According to DFT (PBEsol), HfO2:(La,F) in the polar Pca2₁ phase, 6.25% cation-site La and 3.12% anion-site F (zero stress, one Hf30La2O62F2 special quasirandom structure (SQS)) (remark: not checked against measurements) has an arithmetic mean of the Voigt and Reuss bulk moduli of 208 GPa and a shear modulus G (VRH) of 101 GPa.

According to r2SCAN+rVV10, tetragonal P42/nmc HfO2 with Zr substituting 75% of the cations (zero stress, one Zr24Hf8O64 special quasirandom structure (SQS)) (remark: not checked against measurements) has an arithmetic mean of the Voigt and Reuss bulk moduli of 199 GPa and a shear modulus G (VRH) of 77 GPa.

At the r2SCAN+rVV10 level, t-phase ZrO2 (space group P42/nmc) with 3.12 cation% Sr and 6.25 cation% Ta (zero stress, one Zr29Ta2SrO64 special quasirandom structure (SQS)) (remark: not checked against measurements) shows an arithmetic mean of the Voigt and Reuss bulk moduli of 164 GPa and a shear modulus G (VRH) of 52 GPa.

At the r2SCAN+rVV10 level, tetragonal (P42/nmc) ZrO2 with Gd on 12.5% of the cation sites and Nb on 12.5% of the cation sites (stress-free, one quasi-random Zr24Gd4Nb4O64 cell) (remark: not checked against measurements) shows an arithmetic mean of the Voigt and Reuss bulk moduli of 193 GPa and a shear modulus G (VRH) of 60 GPa.

According to DFT (PBEsol), HfO2 (polar orthorhombic, Pca2_1) with Ce on 12.5% of cation sites, dopants filling adjacent cation planes in turn, the planes perpendicular to the orthorhombic c axis of the polar phase (Hf28Ce4O64 cell at its equilibrium lattice parameters) (remark: not checked against measurements) has an arithmetic mean of the Voigt and Reuss bulk moduli of 214 GPa and a shear modulus G (VRH) of 102 GPa.

At the DFT (LDA) level, HfO2 (polar orthorhombic Pca2₁) doped with Cd on 3.12% of the cation sublattice and charge-balanced by vacancies on 1.56% of O sites (zero stress, one Hf31CdO63 special quasirandom structure (SQS)) (remark: not checked against measurements) shows an arithmetic mean of the Voigt and Reuss bulk moduli of 231 GPa and a shear modulus G (VRH) of 112 GPa.

At the hybrid DFT (HSE06) level, ZrO2:(Y,F) in the polar Pca2₁ phase, 6.25% cation-site Y and 3.12% anion-site F (zero stress, one Zr30Y2O62F2 special quasirandom structure (SQS)) (remark: not checked against measurements) shows an arithmetic mean of the Voigt and Reuss bulk moduli of 202 GPa and a shear modulus G (VRH) of 104 GPa.

At the DFT (PBEsol) level, polar orthorhombic (Pca21) ZrO2 with Y on 3.12% of the cation sites and Ta on 3.12% of the cation sites (stress-free, one quasi-random Zr30YTaO64 cell) (remark: not checked against measurements) shows an arithmetic mean of the Voigt and Reuss bulk moduli of 205 GPa and a shear modulus G (VRH) of 102 GPa.

At the DFT (LDA) level, Y–Sc co-doped polar o-phase HfO2 (Pca2_1) with Y on 3.12% and Sc on 3.12% of cation sites, compensated by vacancies on 1.56% of O sites (zero stress, one Hf30YScO63 special quasirandom structure (SQS)) (remark: not checked against measurements) shows an arithmetic mean of the Voigt and Reuss bulk moduli of 233 GPa and a shear modulus G (VRH) of 112 GPa.

According to DFT (LDA), the polar Pca2₁ phase of HfO2 with 6.25 cat.% Al and 6.25 cat.% Ta (zero stress, one Hf28Al2Ta2O64 special quasirandom structure (SQS)) (remark: not checked against measurements) has an arithmetic mean of the Voigt and Reuss bulk moduli of 224 GPa and a shear modulus G (VRH) of 113 GPa.

At the r2SCAN+rVV10 level, monoclinic ZrO2 (P21/c) alloyed with Y and V at 9.38% and 9.38% of the metal sites, respectively (zero stress, one Zr26Y3V3O64 special quasirandom structure (SQS)) (remark: not checked against measurements) shows an arithmetic mean of the Voigt and Reuss bulk moduli of 188 GPa and a shear modulus G (VRH) of 75 GPa.

According to hybrid DFT (HSE06), Hf0.5Zr0.5O2 (polar orthorhombic Pca2₁) doped with Tm on 18.8% of the cation sublattice and charge-balanced by vacancies on 4.69% of O sites (zero stress, one Hf13Zr13Tm6O61 special quasirandom structure (SQS)) (remark: not checked against measurements; the polar phase is strongly distorted) has an arithmetic mean of the Voigt and Reuss bulk moduli of 206 GPa and a shear modulus G (VRH) of 89 GPa.

According to r2SCAN+rVV10, HfO2 (polar orthorhombic, Pca2_1) with Ce on 6.25% of cation sites, dopants filling adjacent cation planes in turn, the planes perpendicular to the orthorhombic c axis of the polar phase (Hf30Ce2O64 cell at its equilibrium lattice parameters) (remark: not checked against measurements) has an arithmetic mean of the Voigt and Reuss bulk moduli of 224 GPa and a shear modulus G (VRH) of 115 GPa.

At the DFT (r2SCAN) level, HfO2 (polar orthorhombic Pca2₁) doped with Fe on 18.8% of the cation sublattice and charge-balanced by vacancies on 4.69% of O sites (zero stress, one Hf26Fe6O61 special quasirandom structure (SQS)) (remark: not checked against measurements) shows an arithmetic mean of the Voigt and Reuss bulk moduli of 167 GPa and a shear modulus G (VRH) of 82 GPa.

According to hybrid DFT (HSE06), Te-substituted Pca2₁ Hf0.5Zr0.5O2, 6.25% of cation sites (zero stress, one Hf15Zr15Te2O64 special quasirandom structure (SQS)) (remark: not checked against measurements) has an arithmetic mean of the Voigt and Reuss bulk moduli of 202 GPa and a shear modulus G (VRH) of 108 GPa.

According to hybrid DFT (HSE06), the polar Pca2₁ phase of ZrO2 with 3.12 cat.% Ca and 6.25 cat.% Nb (zero stress, one Zr29Nb2CaO64 special quasirandom structure (SQS)) (remark: not checked against measurements) has an arithmetic mean of the Voigt and Reuss bulk moduli of 196 GPa and a shear modulus G (VRH) of 105 GPa.